Q: What does rev-vdW-DF2 give for CaSbSe3 in R-3 (on the lattice of CaSbS3)?
A: The theoretical Eg^dir is 1.042 eV.